Calculated properties

1. GaIn₂Al₂As₅ in Pm: PBEsol average distance from In to its 4 nearest neighbors 2.609 Å, average distance from Al to its 4 nearest neighbors 2.467 Å
2. GaIn₂AlN₄ in Cm: PBEsol average distance from In to its 4 nearest neighbors 2.130 Å, average distance from Al to its 4 nearest neighbors 1.929 Å